PBEsol predicts that W3MoAl2C2 in P3m1 (remark: without LO-TO splitting) has a highest phonon wavenumber at q = 0 (without LO–TO splitting) of 701 cm^-1.
PBEsol predicts that K4Sr4AsPBi2 in I4mm (remark: without LO-TO splitting) has a highest phonon wavenumber at q = 0 (without LO–TO splitting) of 190 cm^-1.